{"formula": "MgO", "sg": "Fm-3m", "case": "C on O's site", "xc": "DFT-r2SCAN", "Bader charge on C for defect charge state q = +6 [e]": 1.82}
{"formula": "cubic InAl3P4", "sg": "P-43m", "case": "carbon-on-aluminum substitution (C_{Al}), ordered phase of the alloy", "xc": "DFT-r2SCAN", "Bader charge on C for defect charge state q = +1 [e]": -1.04, "Bader charge on C for defect charge state q = 0 [e]": -1.45, "Bader charge on C for defect charge state q = -1 [e]": -1.70}